LiMg7 (space group No. 187), (0001)-plane biaxial strain: -0.5% / CHGNet 0.3.0 (machine-learned potential) / volume: 22.4 Å³/atom